rev-vdW-DF2 predicts that a sheet of B3P2N (Cmcm) (2 layers) has a cleavage energy of 0.40 J/m2. GGA-PBE predicts that TiZrSr₂O₆ (I4/m) has an energy of formation of -3.35 eV/atom. LDA predicts that the (11-20) surface of LiBiO3 (R-3c) (10.8 Å film) has a surface energy of 1.36 J/m2. GGA-PBE gives the (11-20) surface of SnGe2S3 (P3m1) (7.7 Å film) an electron affinity of 3.80 eV. r²SCAN gives the rhombohedral Ni₃S₂(0001) surface (4.7 Å slab) a work function of 5.37 eV. PBEsol+D3(BJ) gives Cd₃SeTe₂ (Imm2) a calculated band gap of 0.44 eV. LDA gives the point defect As_Te in GaGeTe (R-3m) (As doping level: 25%) a calculated gap between filled and empty levels of 0.000 eV. LDA gives AlGaO₃ (R3c) a lattice constant a of 4.850 Å, a lattice constant c of 13.09 Å, a density of 5.408 g/cm³, a mean distance to the nearest neighbour of 1.870 Å and a shortest distance between two atoms of 1.862 Å.